Within DFT-PBEsol, the (100) facet of Cd1 Mg1 Sc2 V2 (space group Cmmm, #65) (7.6 Å film) is found to have a calculated E_g of 0.0 eV.